Calculated properties

When −2%-strained GaN heterostructure with two AlN monolayers and then four GaN/AlN monolayer pairs, a top layer of HfN and indium in plane 4 of the channel is calculated with PBE (remark: planes in order from the GaN), the smallest buckling amplitude among the nitride planes is 0.61 Å, the depth of the two-dimensional electron system (2DES) is 8.14 Å and the subband level spacing ΔE_sub is 1.05 eV.